HSE06 predicts that BeOsSn (I4mm, tetragonal) has a calculated band-gap energy of 0.49 eV.
LDA gives K2HgTe (Fm-3m, cubic) a calculated band-gap energy of 1.70 eV.
HSE06 gives ScGa2AlN4 (Pmm2) a calculated band-gap energy of 3.75 eV.
HSE06 predicts that Y6C3Se2S (C2/m, monoclinic) (at 1.5 gigapascals) has a calculated band-gap energy of 0.36 eV.
HSE06 gives ZnLi3 (Pm-3m, cubic) a calculated band-gap energy of 0.00 eV.
HSE06 gives ScReNi4 (F-43m, cubic) a calculated band-gap energy of 0.00 eV.
HSE06 gives Cd2Hg3Te5 (I-4m2) a calculated band-gap energy of 0.47 eV.
DD-PBE0 gives Sn3GeS8 (P1, triclinic) a calculated band-gap energy of 3.05 eV.
HSE06 gives GaAlB2P4 (Amm2, orthorhombic) ((001) biaxial strain, ε = -1%) a calculated band-gap energy of 1.25 eV.
r²SCAN predicts that InGa2P3 (Cmc2_1, orthorhombic) ((100) biaxial strain, ε = -1.2%) has a calculated band-gap energy of 1.53 eV.
HSE06 gives LaCaCu2Ga2 (P-3m1, trigonal) (at the lattice parameters of SrCaCu2Ga2) a calculated band-gap energy of 0.00 eV.
evGW0@r2SCAN predicts that chalcopyrite ZnGeAs2 ((110) biaxial strain, ε = +2.4%) has a calculated band-gap energy of 0.80 eV. In the lab, unstrained ZnGeAs2 (chalcopyrite, I-42d) shows a band gap of 1.15 eV (at Γ).
HSEsol+SOC gives Rh6Al2B (Fm-3m, cubic) a calculated band-gap energy of 0.00 eV.
HSE06 predicts that GaAl2NP2 (Imm2, orthorhombic) has a calculated band-gap energy of 1.37 eV.
PBEsol+DMFT gives CoP2O6 (P-31m) (remark: not the ground state) a calculated band-gap energy of 5.42 eV.
B3PW91 gives Cd2HgZnSe4 (Cm, monoclinic) ((001) biaxial strain, ε = +0.8%) a calculated band-gap energy of 1.34 eV.
B1WC predicts that ZnSiSbAs (I212121) has a calculated band-gap energy of 1.07 eV.
HSE06 predicts that ZnGa2SiAs2P2 (Fmm2) has a calculated band-gap energy of 1.94 eV.
r²SCAN gives MgAl2SnO6 (R3, rhombohedral) a calculated band-gap energy of 4.13 eV.
rev-vdW-DF2 predicts that YTlSe2 (P6_3/mmc, hexagonal) has a calculated band-gap energy of 1.20 eV.
optB88-vdW predicts that Hf2ZrSeTe5 (P3m1) (at 8 GPa) has a calculated band-gap energy of 0.00 eV.
HSE06 gives GaNbO4 (I-4, tetragonal) (at the lattice parameters of GaVO4) a calculated band-gap energy of 6.43 eV.
GGA-PBEsol predicts that RbLiSnCl6 (P312, trigonal) has a calculated band-gap energy of 2.99 eV.
LDA predicts that BaCuAlSi2 (I-4m2, tetragonal) (ε_[001] = +1.6%, uniaxial) has a calculated band-gap energy of 0.00 eV.